single Bi adatom at a close-packed step on the Mo(110) surface | r²SCAN+rVV10 (remark: the slab's magnetism may be an artefact) | nearest-neighbour distance to Mo at the foot of the step 2.90 Å | Bader partial charge at the base of the step -0.34 e | Hirshfeld spin moment, absolute value, at the step's foot 0.00 μ_B